First-principles data

rev-vdW-DF2 predicts that NH2N on the mixed hafnium/nitrogen-terminated HfN (100) surface has a nearest-neighbour N_ads–Hf_surf distance of 2.14 Å, a N–N bond distance in the adsorbate of 1.43 Å and a length of the longest N-H bond within the adsorbed species of 1.04 Å. r2SCAN+rVV10 gives NO on amorphous HfO2 with 6.7 OH/nm² (adsorbed as the whole molecule, 0.84 per square nanometre) (remark: one small patch, and a learned potential made the glass) a shortest interfacial N-Hf bond, adsorbate N to substrate Hf of 2.65 Å and a largest change in N–O bond distance upon adsorption of -0.001 Å. rev-vdW-DF2 predicts that HN(CH3)2 adsorbed on Si-terminated HfSi(210) (axes b < c < a) has a nearest-neighbour N_ads–Hf_surf distance of 2.38 Å and an intra-adsorbate C–N bond length of 1.48 Å.